Calculated properties

| Compound | Space group | Method | Result | lab value |
|---|---|---|---|---|
| rhombohedral Ta3WSe4S4 | No. 160 | r2SCAN+rVV10 | net magnetic moment μ 0.1 Bohr magnetons per atom | - |
| rhombohedral Sr2NI (strontium nitride iodide) | No. 166 | HSE06 | calculated Eg (direct) 2.91 eV; ρ_calc 4.87 g/cc; E_hull (compound itself excluded from the hull) -54 meV per atom | - |
| AgSbCl | P-3m1 | r2SCAN+rVV10 | E_f -0.4 eV atom⁻¹ | - |
| monoclinic Au2P5 | No. 12 | HSE06 with spin-orbit coupling | calculated band gap Eg 0.4 eV | - |
| rhombohedral MnCoIrGe | No. 166 | r²SCAN | net magnetic moment μ 1.3 Bohr magnetons per atom | - |
| tetragonal NaSr2GdTe4 | No. 119 | r2SCAN+rVV10 | maximum on-site magnetic moment 7.03 μ_B; net magnetization 0.00 T; energy by which FM order is favored over the best competing order -4.6 meV per magnetic atom | - |
| suredaite (PbSnS3) | - | PBE | ρ_calc 5.56 g/cc; E_hull (compound itself excluded from the hull) 6 meV per atom; E_coh 3.50 eV atom⁻¹ | density = 5.96 g/cm³ (orthorhombic) |
| rhombohedral RbTlBr2 | No. 166 | r2SCAN+rVV10 | calculated band gap Eg 3.6 eV | - |